Simulation summary

According to r2SCAN, a Zn atom (bonded to 5 O; to 4 O without the defect; 3.28 Å from the defect) at interstitial H (charge -1; as H on metal; nearest metals In at 1.9 Å, In at 2.0 Å, Zn at 3.3 Å, Zn at 3.3 Å and Ga at 3.3 Å) in InGaZnO4 with an amorphous structure (remark: not checked against measurements; a learned potential made the glass; usually not the lowest form at this charge; without the cell's charged background, about 0.2 eV higher per unit of positive charge; with the core hole its sign may differ) has a ΔE_B(Zn 1s, initial state) with respect to the pristine-film Zn average of -0.10 eV and a Zn 1s BE shift (initial state only, same atom, defective minus pristine) of -0.14 eV.